Compound & Symmetry & Theory & Shear modulus μ [GPa] & E-modulus [GPa] \\
\hline
AlGe & P$\bar{1}$, #2 & DFT (r2SCAN) & 43 & 106 \\
Ag2Zn3F8 & C2/m & DFT (r2SCAN) & 8 & 23 \\